Task: estimate the r²SCAN result for tetragonal ordered CaZn2In1.5Ga0.5 [#115].
Answer: enthalpy of formation -0.31 eV atom⁻¹

Q: What does r²SCAN give for Ni3Cu4Zn [C2/m]?
A: The enthalpy of formation is -0.02 eV atom⁻¹.

Task: estimate the r²SCAN result for monoclinic Ca2HfO6Ru [#14].
Answer: enthalpy of formation -2.84 eV atom⁻¹

Q: What does r²SCAN give for rhombohedral Al9Ca2Y [#166]?
A: The enthalpy of formation is -0.30 eV atom⁻¹.

Task: estimate the r²SCAN result for tetragonal IrLa2O2P2Zr [#115].
Answer: enthalpy of formation -2.31 eV atom⁻¹

Task: estimate the r²SCAN result for cubic F6Hg2Mg2S [#227].
Answer: enthalpy of formation -2.62 eV atom⁻¹

Q: What does r²SCAN give for trigonal P2TaTi [#164]?
A: The enthalpy of formation is -1.06 eV atom⁻¹.

Q: What does r²SCAN give for monoclinic AgCu4F8 [#12]?
A: The enthalpy of formation is -1.56 eV atom⁻¹.

Q: What does r²SCAN give for MgRuSn [Imma]?
A: The enthalpy of formation is -0.16 eV atom⁻¹.

Q: What does r²SCAN give for cubic AlCo2Zn [#225]?
A: The enthalpy of formation is -0.20 eV atom⁻¹.

Q: What does r²SCAN give for monoclinic Ag4Ca2Sr3 [#12]?
A: The enthalpy of formation is -0.21 eV atom⁻¹.

Task: estimate the r²SCAN result for orthorhombic Ba5In2 [#72].
Answer: enthalpy of formation -0.39 eV atom⁻¹

Task: estimate the r²SCAN result for triclinic Cl2F4RuTl2 [#2].
Answer: enthalpy of formation -1.72 eV atom⁻¹

Task: estimate the r²SCAN result for AgCuS [Fddd].
Answer: enthalpy of formation -0.14 eV atom⁻¹

Q: What does r²SCAN give for CaPdGa3 [Cmcm]?
A: The enthalpy of formation is -0.65 eV atom⁻¹.

Task: estimate the r2SCAN+rVV10 result for C8H6CaO5 [P21/c].
Answer: enthalpy of formation -0.83 eV atom⁻¹